Simulation summary

H⁻ production by DEA to gas-phase PH(NH₂) with P(NH₂) as the neutral fragment | PBE0-D3(BJ)//ωB97X-D3(BJ) (remark: not checked against measurements; a structure keeps a stray imaginary mode; a ground state's spin is unsure) | thermodynamic threshold energy at 0 K 2.57 eV
the gas-phase dissociative ionization e⁻ + TeO2 → TeO + O⁺ + 2 e⁻ | B2GP-PLYP-D3(BJ)//ωB97X-D3(BJ) (remark: not checked against measurements) | thermodynamic threshold energy at 0 K 17.42 eV